crystal  space group  functional  remark  mixing energy relative to MnSb2O6 and MnBi2O6 in the P-31m structure [meV per atom]
trigonal MnBiSbO6  P312, trigonal  PBEsol  doubtful: the cell and its end members may not have kept one structure  36.47